Simulation summary

Formula & Symmetry & Theory & Formation energy [eV per atom] & expt. \\
\hline
YbCl$_2$ & Pbca & revTPSS & -2.27 & formation enthalpy = -181.8 kcal/mol (298 K, second-law vapor pressure) \\
perovskite SmScO$_3$ & - & r2SCANh & -3.86 & - \\
Tl$_3$TaS$_4$ & I$\bar{4}$3m & BLYP & -0.83 & - \\
Pb$_2$O$_3$ & P2$_1$/c & rVV10 & -1.12 & formation enthalpy = -491.7 kJ/mol, or -1.019 eV/atom (298 K) \\